Simulation summary

AM05 predicts that Be4Mg3Se2Te5 [R3m, #160] has a hole effective mass (harmonic mean over directions) of 0.464 mₑ. HSE06+D3(BJ) gives InGa5Se5S [Cm] (at 3 GPa) a V/N of 22 Å^3/atom.